Calculated properties

Mg2TiGeN4 (Pmn21), positive charge carriers (holes); HSE06 + spin-orbit coupling; Seebeck coefficient α for a doping density of 1e+18/cm³ at 600 K 730 μV K⁻¹; Seebeck coefficient α for a doping density of 1e+19/cm³ at 600 K 532 μV K⁻¹; Seebeck coefficient α for a doping density of 1e+20/cm³ at 600 K 336 μV K⁻¹; Seebeck coefficient α for a doping density of 1e+21/cm³ at 600 K 164 μV K⁻¹